formula; symmetry; functional; incompressibility [GPa]
tetragonal NaAgO; I4/mmm; r²SCAN+rVV10; 53
tetragonal Ga₄GeBi₂Te; I4̄2m; r²SCAN+rVV10; 49